formula & space group & system & method & remark & result \\
\hline
gaseous WH4 & - & name: tungsten tetrahydride & ωB97M-V//ωB97X-D3(BJ) & the singlet is spin-contaminated, so the true gap is probably about twice this & electronic energy of the singlet relative to the triplet 0.40 eV \\
OH-terminated amorphous Al2O3 (7.2 OH nm⁻²) & - & O atom (bonded to S) of intact adsorbed MeSO3H, coverage = 0.90/nm2 & r²SCAN+rVV10 & one small patch, and a learned potential made the glass; the surface is metastable, as it has a lower form; at best metastable, as a reacted form is lower & bond length O-S 1.42 Å; height above the adsorbate-free surface's top heavy atom 2.2 Å \\
HMe-amd adsorbed on Al/Sc-terminated Al3Sc(111) & - & HMe-amd: N,N'-dimethylacetamidine & detailed balance with unit sticking on rev-vdW-DF2 & this method missed its lab check on binding energies & log10 of the desorption rate constant in s⁻¹ (200 °C) 1.7; log10 of the desorption rate constant in s⁻¹ (300 °C) 4.8; log10 of the desorption rate constant in s⁻¹ (400 °C) 6.9 \\
HfSiO4 & I41/amd & Al on Si's site next to interstitial H, charge 0, C1 symmetry, local vibrational mode: the 3rd highest of 4, a bend or wag of H across its bond to O, in a phonon gap & r²SCAN & its lab check passed, but had no case like this & isotope shift of the harmonic wavenumber (¹⁸O in place of ¹⁶O at an O 0.98 Å from the defect's H) -5.3 cm-1 \\
a-Al2O3/a-InGaZn4O7 interface with a nearby oxygen vacancy & - & 1.0 Å from interface 1 on the amorphous InGaZn4O7 side & HISS & one site in one model; a metastable level in HSE06; the same calculation in HSE06 missed its lab check & transition level above valence band of amorphous InGaZn4O7 (+1/0) 2.27 eV \\
the reaction Al(CH3CH(CH2)CH3)2F* → Al(CH3CH(CH2)CH3)F* + CH3CH(CH2)CH3* on Al-terminated Al3Ta(110) & - & - & harmonic transition-state theory on r²SCAN+rVV10//rev-vdW-DF2 & the same calculation in rev-vdW-DF2 missed its lab check on barriers & log10 of the forward rate constant in s⁻¹ (200 °C) 7.2; log10 of the forward rate constant in s⁻¹ (300 °C) 8.4; log10 of the forward rate constant in s⁻¹ (400 °C) 9.2; log10 of the backward rate constant in s⁻¹ (300 °C, per site at unit coverages) 10.6; log10 of the reaction probability per collision from the gas (300 °C) 0.0 \\
the gas-phase oxidative addition Rh(C2H4)Cp + CH4 → RhH(C2H4)(CH3)Cp & - & - & r²SCAN-D4//ωB97X-D3(BJ) & the same calculation in ωB97M-V missed its lab check on activation energies & activation enthalpy at 298 K (from separated reactants, singlet path) -19.2 kJ/mol \\
a-In–Ga–Zn–O with cation ratio In:Ga:Zn = 1:3:2 & - & O atom (bonded to 1 In and 2 Ga; 3.89 Å from the defect) at an O vacancy holding one H (charge -1; as H on metal; the missing O was bonded to 1 In, 1 Ga and 1 Zn; nearest metals Zn at 1.8 Å, In at 2.3 Å, Ga at 2.8 Å, Zn at 3.2 Å and Ga at 3.5 Å) & HSE06 on r²SCAN geometries & such values missed their lab check; a learned potential made the glass; metals trap two of the electrons, and in HSE06 such forms are almost never as stable as charge +1; includes a lasting rearrangement of the glass & quadrupole coupling C_Q of ¹⁷O 6.01 MHz \\
gas-phase reaction NbCl4(OMe) → NbCl4 + OMe & - & - & a collision-limit estimate on ωB97M(2)//PBE0-D3(BJ) & not checked against measurements & log10 of an upper bound on the high-pressure rate constant in s⁻¹ (200 °C) -17.4; log10 of an upper bound on the high-pressure rate constant in s⁻¹ (300 °C) -11.1; log10 of an upper bound on the high-pressure rate constant in s⁻¹ (400 °C) -6.7 \\
H-terminated Si(111) with one H per top-layer Si atom & - & etch step (*Si)3SiH + HBr(g) → (*Si)2SiHBr + *SiH (HBr breaking the Si-Si back bond), 1.15 nm² surface cell & rev-vdW-DF2//r²SCAN+rVV10 & r2SCAN+rVV10 missed its lab check on barriers & activation barrier (from the adsorbed state) 1.47 eV; transition-state energy (relative to the separated reactants) 1.32 eV; reverse barrier 1.33 eV; overall barrier (largest rise from any state to a later one) 1.47 eV \\
a-In–Ga–Zn–O with cation ratio In:Ga:Zn = 2:1:1 & - & O atom (neighbours Ga at 1.90 Å (which has 4 O), In at 2.11 Å (4 O), In at 2.17 Å (5 O); 2.44 Å from the defect) at an O vacancy (charge +1; the missing O was bonded to 3 In and 1 Zn; nearest metals In at 2.1 Å, Zn at 2.2 Å, In at 2.3 Å, In at 2.5 Å and Ga at 3.3 Å) & LAK on r²SCAN geometries & not checked against measurements; a learned potential made the glass; it may ionize in a larger cell; this form is never the stable one in HSE06 & isotropic ¹⁷O hyperfine coupling -96.0 MHz; principal ¹⁷O hyperfine value (smallest in size) -91.0 MHz; principal ¹⁷O hyperfine value (middle in size) -91.0 MHz; principal ¹⁷O hyperfine value (largest in size) -107 MHz \\
an O vacancy near the interface of amorphous HfO2 on amorphous Al2O3 & - & 0.5 Å into the amorphous Al2O3 from interface 2, at a site bonded to 2 Al + 1 Hf & TASK & one site in one model; the glass itself may hold the carrier; the same calculation in HSE06 missed its lab check & transition level above valence band of amorphous HfO2 (0/-2) 4.48 eV \\
β-phase Si3N4 (0001) surface with areal densities of 6.0 NH2/nm² and 6.0 NH/nm² & - & gain peak (mostly the C-H stretch of CH3 bonded to N) in the infrared difference spectrum (after less before, reacting groups only, field normal to the surface, 20 cm-1 line width) of the step N-H* + SiMe2(NMe2)2 → N-SiMe2(NMe2)* + HNMe2, cell area 1.5 nm² & r²SCAN+rVV10 & such values missed their lab check in r2SCAN+rVV10; the product may have lower forms & harmonic wavenumber 2924 cm-1 \\
(110) facet of CoSi2, Co/Si-terminated, with adsorbed NH & - & surface cell area 1.21 nm² & optB88-vdW//rev-vdW-DF2 & not checked against measurements; the surface itself rearranges & mean formation energy per adsorbate (8.2 per nm², against NH3(g) and H2(g)) -0.64 eV; mean formation energy per adsorbate (9.1 per nm², against NH3(g) and H2(g)) -0.56 eV; mean formation energy per adsorbate (9.9 per nm², against NH3(g) and H2(g)) -0.50 eV \\
Ge–Ge bond oxidation in GeH2F-GeH3 (a germanium cluster model) by H2O2 in aqueous solution & - & with 3 extra explicit solvent waters and 1 molar etchant, an alternative (concerted oxidation) to the lowest-lying pathway found & r²SCAN-D4/SMD//B3LYP-D4 & this method missed its lab check; ωB97M-V's barriers for Ge and SiGe are far above those from measured etch rates & Gibbs energy barrier at 25 °C (largest rise from the reactants or any minimum reached first) 90.5 kJ/mol \\
gaseous SiH2(NEt2)2⁺ & - & doublet, cation of: bis(diethylamino)silane (BDEAS) & ωB97X-D3(BJ) & - & Hirshfeld charge on the Si atom 0.45 e; Hirshfeld charge on each lone H on the central Si -0.05 e; least positive Hirshfeld charge on one diethylamido ligand 0.08 e; most positive Hirshfeld charge on one diethylamido ligand 0.56 e; Hirshfeld spin population on the Si atom 0.03; Hirshfeld spin population on each lone H on the central Si 0 \\
amorphous indium zinc oxide with an atomic In:Zn ratio of 1:5 & - & O atom (of a hydroxyl; neighbours Zn at 1.96 Å (which has 4 O), Zn at 1.97 Å (4 O); H at 0.967 Å; 0.97 Å from the defect) at interstitial H (charge -1; as a hydroxyl; nearest metals Zn at 2.4 Å, Zn at 2.4 Å, Zn at 2.6 Å, Zn at 2.8 Å and Zn at 2.9 Å) & r²SCAN ΔSCF & a learned potential made the glass; it may ionize in a larger cell; metals trap two of the electrons, and in HSE06 such forms are almost never as stable as charge +1; includes a lasting rearrangement of the glass; without the cell's charged background, about 0.2 eV higher per unit of positive charge & core-level O 1s binding-energy shift (relative to its element's mean in the defect-free film) 1.33 eV \\
hydrogen-passivated (2×1) reconstruction of the germanium (001) surface, outside the reaction site & - & reaction GeH4(g) → GeH3* + H* (dissociative adsorption; GeH3 goes to the Ge atom and H to the Sn atom) at the two atoms of one dimer (bare Ge and bare Sn), 2.56 nm² surface cell & r²SCAN+rVV10 & other bonds change too; the product isn't quite the equation's & zero-point correction to the reaction energy (from the separated reactants to the product) -0.05 eV \\
molybdenum (100) surface, bare before adsorption, with 7.6 × 10¹⁴ S atoms/cm² adsorbed & - & 0.79 nm² surface cell & rev-vdW-DF2//r²SCAN+rVV10 & r2SCAN+rVV10 missed its lab check on level shifts; r2SCAN+rVV10's magnetism here may be an artefact & work function 4.68 eV; change in work function from the unmodified surface 0.32 eV \\
(101) surface of α-cristobalite SiO2 with 4.9 Q³ silanols/nm² & - & band of the torsion of OH bonded to Hf (one mode per cell) at the reacting site before the step Hf-O-H* + SiCl4 → Hf-O-SiCl3* + HCl (earlier: HfCl4 binds at O-H and loses Cl as HCl, then H2O replaces the grafted group's Cl with OH, releasing HCl (three times)), cell area 1.6 nm² & rev-vdW-DF2 & not checked against measurements; less sure, as it couples to atoms that were held & infrared intensity (per cell, field normal to the surface) 18 km/mol \\
atomic Cl adsorbed on chlorinated monoclinic HfO2(-111), with 2.3 terminal Cl and 6.9 bridging Cl per nm² & - & adsorbate loading of 0.76 per nm² & RPBE-D3//r²SCAN+rVV10 & not checked against measurements & adsorption energy (negative if bound) -0.50 eV; adsorption energy (against half a free Cl2 molecule) 0.79 eV \\
strontium-doped ZrO2 in the polar Pca2_1 phase, Sr on 3.12% of cation sites with compensating V_O on 1.56% of O sites & - & unstressed, disorder represented by a single Zr31SrO63 quasirandom cell & HSE06 & not checked against measurements & Hill bulk modulus 199 GPa; Hill shear modulus 101 GPa \\
amorphous indium gallium oxide with an atomic In:Ga ratio of 1:5 & - & Ga atom (neighbours O at 1.81, 1.85, 1.85 and 1.94 Å; H at 2.18 Å; nearest metal Ga at 2.73 Å; 2.18 Å from the defect) at interstitial H (charge 0; as H on metal; nearest metals Ga at 2.2 Å, Ga at 2.9 Å, In at 3.1 Å, Ga at 3.3 Å and Ga at 3.3 Å) & LAK on r²SCAN geometries & a learned potential made the glass; the structure isn't a minimum in HSE06; the isotropic part lacks core polarization; this form is never the stable one in HSE06 & isotropic ⁶⁹Ga hyperfine coupling -138 MHz; principal ⁶⁹Ga hyperfine value (smallest in size) -123 MHz; principal ⁶⁹Ga hyperfine value (middle in size) -143 MHz; principal ⁶⁹Ga hyperfine value (largest in size) -148 MHz \\
gaseous AsI & - & name: arsenic monoiodide & ωB97M-V//ωB97X-D3(BJ) & not checked against measurements & vertical ionization energy 8.49 eV; adiabatic ionization energy 8.43 eV; adiabatic electron affinity 1.53 eV \\
reaction 3 MoO2Cl2(g) + SiCl4(g) + 11 H2(g) → Mo3Si(s) + 10 HCl(g) + 6 H2O(g) & - & - & rev-vdW-DF2 & this method missed its lab check, putting depositions too far uphill & electronic reaction energy 3.23 eV; reaction free energy with each gas at 1 bar (200 °C) 3.11 eV; reaction free energy with each gas at 1 bar (300 °C) 2.85 eV; reaction free energy with each gas at 1 bar (400 °C) 2.62 eV \\
a-SiO2/a-InGaZnO4 interface with a nearby oxygen vacancy & - & 5.9 Å into the amorphous SiO2 from interface 2, total charge 0, reaction: Si-Si + H2 → Si-H + H-Si & r²SCAN+rVV10 & one path at one site in one model; may include a change elsewhere in the stack; not checked against measurements & energy of the initial state relative to the neutral site alone and H2 in the gas -0.12 eV; energy of the transition state relative to the neutral site alone and H2 in the gas 2.37 eV; energy of the final state relative to the neutral site alone and H2 in the gas 0.33 eV \\
free pair of neutral sulfur and manganese atoms & - & lowest state found, E(AB) − E(A) − E(B) & scalar-relativistic PBE0 & not checked against measurements & interaction energy (1.1 Å apart) 38.82 eV; interaction energy (1.2 Å apart) 24.24 eV; interaction energy (1.3 Å apart) 14.68 eV; interaction energy (1.4 Å apart) 8.166 eV; interaction energy (1.5 Å apart) 3.705 eV; interaction energy (1.6 Å apart) 0.721 eV \\
the gas-phase dissociative ionization e⁻ + Sb(iPr)Cl2 → Sb(iPr)Cl⁺ + Cl + 2 e⁻ & - & - & r²SCAN-D4//ωB97X-D3(BJ) & not checked against measurements & thermochemical threshold energy at 0 K 11.18 eV \\
the aqueous cleavage of the Si-H bond of Si(OSiH3)(SiH3)(OH)-H (a cluster model of silicon with oxygen) by HF2⁻ & - & 3 further explicit waters, etchant at 1 mol/L, associative path & DLPNO-CCSD(T)/CBS//B3LYP-D4 plus ωB97M-V/SMD solvation & this method missed its lab check & Gibbs energy of the reactant complex relative to the separated reactants (25 °C) 20.8 kJ/mol; Gibbs energy of the first transition state relative to the separated reactants (Si-F forms, 25 °C) 48.2 kJ/mol; Gibbs energy of the intermediate relative to the separated reactants (adduct, 25 °C) 31.0 kJ/mol; Gibbs energy of the second transition state relative to the separated reactants (Si-H breaks and H transfer, 25 °C) 50.2 kJ/mol; Gibbs energy of the product complex relative to the separated reactants (25 °C) -84.7 kJ/mol \\
fluorinated rutile SnO2(110), with 9.3 F per nm² & - & reaction SnCl3* + F* + SiCl4(g) → SnCl4* + SiFCl3(g) at a top Sn atom (originally bonded to 5 O and 1 F), 1.29 nm² cell & r²SCAN+rVV10 & not checked against measurements; a state may be metastable; sensitive to the slab's thickness; the last uptake includes an O atom's return to its site & reaction energy of the ligand's uptake 0.18 eV \\
rocksalt-structured GaN with substitutional Sc at a cation fraction of 66.7% & - & unstressed, disorder represented by a single Sc32Ga16N48 quasirandom cell & r²SCAN & the same calculation in r2SCAN+rVV10 missed its lab check & energy relative to the wurtzite phase 4.0 meV per formula unit \\
gas-phase reaction VO(OiPr)3 + NH3 → VO(NH2)(OiPr)2 + iPrOH & - & - & ωB97M(2)//PBE0-D3(BJ) & not checked against measurements & reaction enthalpy at 298 K 62.0 kJ/mol \\